DFT results

K2MgNiF6 (P4/mmm, no. 123)
functional: r²SCAN+U
enthalpy of formation: -3.13 eV atom⁻¹

ScFe4Al (F-43m)
functional: r²SCAN
enthalpy of formation: -0.14 eV atom⁻¹